First-principles data

Within TASK, a silver dopant on a silicon site (Ag(Si)) in orthorhombic beryllium silicon nitride (Pna2_1, #33) (1 in every 8 substituted) is found to have a net spin moment of the cell of 3 μB and a largest spin moment on one atom of 0.647 μB.